Simulation summary

Within LDA, B_C (site 2 of 8) in MoSi7C8 (space group P3m1, No. 156) (12.5% B doping) is found to have a D(E) averaged from about 0.4 eV below to about 0.4 eV above EF of 0.161 states/eV per atom.